First-principles data

Q: What does LDA give for W$_2$Mo$_2$Se$_3$Te$_5$ (P3m1) (remark: doubtful)?
A: The electron band mass is 0.46 m0.

Task: estimate the vdW-DF-C09 result for cubic BaTiO3 (Pm-3m) (+1% uniaxial strain along [110]).
Answer: electron band mass 0.56 m0
Experiment gives unstrained BaTiO3 (P4mm) an electron mass of 6.5 m_e.

Task: estimate the LDA result for GeSi$_2$O$_6$ (C2) ((100) plane strained biaxially by +0.5%).
Answer: electron band mass 0.55 m0

Task: estimate the PBEsol result for InPO4 (P3121) (+3% shear strain between [1-100] and [11-20]).
Answer: electron band mass 0.48 m0